Computed values

Rb6Te2SeS (space group P3)
functional: DD-RSH-CAM
calculated E$_g$: 3.70 eV